Within r²SCAN, chromium(III) chloride (P63/mcm, No. 193) is found to have a magnetisation μ0M in r2SCAN of 0.00 T. ordered Rb0.5Li0.5OsO3 (P63/mcm, No. 193) was studied in r²SCAN, where its magnetisation μ0M in r2SCAN equals 0.00 T. Within r²SCAN, KMnWF6 (Pmmm) is found to have a magnetisation μ0M in r2SCAN of 0.00 T. Within r²SCAN, ThFe3Al2 (Cmmm, No. 65) is found to have a magnetisation μ0M in r2SCAN of 0.84 T, a self-consistent anisotropy field in r2SCAN of 7.6 T, a self-consistent bound on the energy product in r2SCAN of 140 kJ/m³ and a self-consistent magnetic hardness κ in r2SCAN of 2.13. VTcCl6 (R3, No. 146) was studied in r²SCAN, where its magnetisation μ0M in r2SCAN equals 0.00 T. K3Mn2F7 (I4/mmm) was studied in r²SCAN, where its magnetisation μ0M in r2SCAN equals 0.00 T. KFeF4 (P-6m2) was studied in r²SCAN, where its magnetisation μ0M in r2SCAN equals 0.00 T. VWCl5 (Cm, No. 8) was studied in r²SCAN, where its magnetisation μ0M in r2SCAN equals 0.00 T.